Computed values

interstitial H in amorphous In-Ti-O with an In/Ti atomic ratio of 5/1
functional: DFT-HSE06
remark: a learned potential made the glass; not checked against measurements; some of its traps are shallow in r2SCAN, and may ionise in a larger cell
site-to-site standard deviation of the energy difference between the OH configuration with two adjacent trapped electrons and the hydride configuration (q = -1): 0.41 eV